Hf$_{4}$Ni$_{4}$Bi$_{3}$Sb (Fmm2) / rVV10 (remark: doubtful: the cell and its end members may not have kept one structure) / enthalpy of mixing ΔH$_{mix}$ from the Pmma end members HfNiBi and HfNiSb: -0.785 meV per atom
Hf$_{4}$Ni$_{4}$BiSb$_{3}$ (Fmm2) / r2SCAN+D3(BJ) (remark: doubtful: the cell and its end members may not have kept one structure) / enthalpy of mixing ΔH$_{mix}$ from the Pmma end members HfNiBi and HfNiSb: -2.376 meV per atom
Hf2Ni2BiSb (C2/m) / rVV10 (remark: doubtful: the cell and its end members may not have kept one structure) / enthalpy of mixing ΔH$_{mix}$ from the Pmma end members HfNiBi and HfNiSb: -1.666 meV per atom